First-principles data

rSCAN run on NiPS (Pca2_1), V_Ni (q = 0) defect, periodic cell with 24 atoms finished: density of states within about 0.4 eV of the Fermi energy = 0.446 states/eV per atom